Computed values

HSE03 gives Y2OS2 in P21/c a calculated smallest direct gap of 3.469 eV.